Task: estimate the DD-PBE0 on HSE06 geometries result for a vacancy on the oxygen sublattice paired with a substitutional tin impurity at the hafnium site (VO–SnHf) in baddeleyite-type hafnium dioxide (charge -1, spin 1/2, on the O site with 3 Hf at a mean 2.08 Å, about C1 symmetry, nucleus: Hf with 6 O at 2.03 to 2.24 Å, 3.0 Å from the atom with the most spin) (remark: the isotropic part lacks core polarization).
Answer: A_iso(¹⁷⁷Hf) 51.9 MHz and ¹⁷⁷Hf anisotropic hyperfine parameter b (A∥ = a + 2b) 7.80 MHz